* Hf2CuGe (space group #123): MACE-MPA-0 (machine-learned potential) lowest ω_opt(Γ) (< 0 if imaginary) 47.30 cm-1
* zinc-blende cadmium selenide: MN15 theoretical electronic band gap 2.5 eV; vs experiment: band gap 1.7 eV (sphalerite, 300 K, direct)
* Sc4P3S (space group Pm-3m): LAK (remark: doubtful: it includes the strain energy of another functional's geometry) formation energy referenced to the Fm-3m phases of ScS and ScP -60.87 meV per atom
* Ba4Li3AgP4 (space group Imm2): r2SCAN+rVV10 mean atomic volume 25 Å³ per atom
* AgSbS (space group #31): HSE bulk modulus K 53 GPa
* ZnCd3O4 (space group P-43m): r²SCAN lattice thermal conductivity (κ_xx + κ_yy + κ_zz)/3 at room temperature 9.857 W/m-K, direction-averaged lattice contribution to the thermal conductivity at room temperature with every element isotopically pure 10.17 W/m-K
* MoAlN2 (space group #156): GGA-PBEsol c13 168.7 GPa, c33 519.7 GPa, c44 60.00 GPa, isotropically averaged Drude plasma energy 3.609 eV, in-plane Drude plasma frequency 3.573 eV, c-axis Drude plasma frequency 3.680 eV
* FeGa2Te4 (space group #111), -3.6% uniaxial strain along [001], other dimensions held: WC (remark: not the ground state) total magnetic moment per atom 0.6 μ_B/atom